{"formula": "KHS", "sg": "Cmcm", "xc": "WC", "calculated E_gap [eV]": 3.0}
{"formula": "Ba2SiS4", "sg": "P21/m", "xc": "CAM-B3LYP+SOC", "calculated E_gap [eV]": 7.1}